crystal & method & remark & result \\
\hline
37Ta$_{2}$O$_{5}$–49.3TiO$_{2}$–13.7HfO$_{2}$ glass (mol%) & r2SCAN+rVV10 & a learned potential made the glass & specific heat capacity in the harmonic approximation at 100 K 0.145 kJ/(kg K); specific heat capacity in the harmonic approximation at 150 K 0.219 kJ/(kg K); specific heat capacity in the harmonic approximation at 200 K 0.277 kJ/(kg K); specific heat capacity in the harmonic approximation at 250 K 0.321 kJ/(kg K); specific heat capacity in the harmonic approximation at 300 K 0.354 kJ/(kg K); specific heat capacity in the harmonic approximation at 400 K 0.398 kJ/(kg K) \\
Co$_{67}$Ta$_{18}$Si$_{15}$ glass & r2SCAN & a learned potential made the glass; some cells are partly ordered & specific heat capacity in the harmonic approximation at 500 K 0.315 kJ/(kg K); specific heat capacity in the harmonic approximation at 600 K 0.318 kJ/(kg K) \\
amorphous Ni67Si33 & r2SCAN & a learned potential made the glass & specific heat capacity in the harmonic approximation at 500 K 0.491 kJ/(kg K); specific heat capacity in the harmonic approximation at 600 K 0.497 kJ/(kg K) \\
As$_{29}$Ge$_{19}$Si$_{11}$Se$_{41}$ glass & r2SCAN+rVV10 & a learned potential made the glass & specific heat capacity in the harmonic approximation at 500 K 0.341 kJ/(kg K); specific heat capacity in the harmonic approximation at 600 K 0.344 kJ/(kg K) \\
P$_{9}$Se$_{91}$ glass & r2SCAN+rVV10 & a learned potential made the glass & specific heat capacity in the harmonic approximation at 500 K 0.327 kJ/(kg K); specific heat capacity in the harmonic approximation at 600 K 0.329 kJ/(kg K) \\
Sb$_{40}$Ge$_{24}$Se$_{36}$ glass & r2SCAN+rVV10 & a learned potential made the glass & specific heat capacity in the harmonic approximation at 500 K 0.260 kJ/(kg K); specific heat capacity in the harmonic approximation at 600 K 0.261 kJ/(kg K) \\
Sb$_{22}$Te$_{78}$ glass & r2SCAN+rVV10 & a learned potential made the glass & specific heat capacity in the harmonic approximation at 500 K 0.196 kJ/(kg K); specific heat capacity in the harmonic approximation at 600 K 0.196 kJ/(kg K) \\
amorphous La61Hf34Ta5 oxide & r2SCAN+rVV10 & a learned potential made the glass & specific heat capacity in the harmonic approximation at 500 K 0.344 kJ/(kg K); specific heat capacity in the harmonic approximation at 600 K 0.352 kJ/(kg K) \\
Si$_{26}$Ge$_{5}$Se$_{56}$S$_{13}$ glass & r2SCAN+rVV10 & a learned potential made the glass & specific heat capacity in the harmonic approximation at 100 K 0.233 kJ/(kg K); specific heat capacity in the harmonic approximation at 150 K 0.292 kJ/(kg K); specific heat capacity in the harmonic approximation at 200 K 0.331 kJ/(kg K); specific heat capacity in the harmonic approximation at 250 K 0.356 kJ/(kg K); specific heat capacity in the harmonic approximation at 300 K 0.372 kJ/(kg K); specific heat capacity in the harmonic approximation at 400 K 0.391 kJ/(kg K) \\
68SnO$_{2}$–14ZnO–12HfO$_{2}$–6GeO$_{2}$ glass (mol%) & r2SCAN+rVV10 & a learned potential made the glass & specific heat capacity in the harmonic approximation at 100 K 0.155 kJ/(kg K); specific heat capacity in the harmonic approximation at 150 K 0.231 kJ/(kg K); specific heat capacity in the harmonic approximation at 200 K 0.291 kJ/(kg K); specific heat capacity in the harmonic approximation at 250 K 0.337 kJ/(kg K); specific heat capacity in the harmonic approximation at 300 K 0.370 kJ/(kg K); specific heat capacity in the harmonic approximation at 400 K 0.413 kJ/(kg K) \\
Ge$_{48}$Sn$_{13}$Te$_{23}$Se$_{16}$ glass & r2SCAN+rVV10 & a learned potential made the glass & specific heat capacity in the harmonic approximation at 500 K 0.266 kJ/(kg K); specific heat capacity in the harmonic approximation at 600 K 0.268 kJ/(kg K) \\
amorphous Ge22As19Se31Te28 & r2SCAN+rVV10 & a learned potential made the glass & specific heat capacity in the harmonic approximation at 500 K 0.271 kJ/(kg K); specific heat capacity in the harmonic approximation at 600 K 0.273 kJ/(kg K) \\
35.1In$_{2}$O$_{3}$–37.8SiO$_{2}$–27WO$_{3}$ glass (mol%) & r2SCAN+rVV10 & a learned potential made the glass & specific heat capacity in the harmonic approximation at 100 K 0.173 kJ/(kg K); specific heat capacity in the harmonic approximation at 150 K 0.248 kJ/(kg K); specific heat capacity in the harmonic approximation at 200 K 0.306 kJ/(kg K); specific heat capacity in the harmonic approximation at 250 K 0.351 kJ/(kg K); specific heat capacity in the harmonic approximation at 300 K 0.386 kJ/(kg K); specific heat capacity in the harmonic approximation at 400 K 0.435 kJ/(kg K) \\
63SiO$_{2}$–19ZnO–18TiO$_{2}$ glass (mol%) & r2SCAN+rVV10 & a learned potential made the glass & specific heat capacity in the harmonic approximation at 100 K 0.262 kJ/(kg K); specific heat capacity in the harmonic approximation at 150 K 0.395 kJ/(kg K); specific heat capacity in the harmonic approximation at 200 K 0.503 kJ/(kg K); specific heat capacity in the harmonic approximation at 250 K 0.592 kJ/(kg K); specific heat capacity in the harmonic approximation at 300 K 0.664 kJ/(kg K); specific heat capacity in the harmonic approximation at 400 K 0.772 kJ/(kg K) \\
HfO$_{1.021}$N$_{0.653}$ glass & r2SCAN+rVV10 & a learned potential made the glass & specific heat capacity in the harmonic approximation at 500 K 0.292 kJ/(kg K); specific heat capacity in the harmonic approximation at 600 K 0.301 kJ/(kg K) \\
Ti$_{59}$Zr$_{24}$Co$_{17}$ glass & r2SCAN & a learned potential made the glass & specific heat capacity in the harmonic approximation at 500 K 0.405 kJ/(kg K); specific heat capacity in the harmonic approximation at 600 K 0.408 kJ/(kg K) \\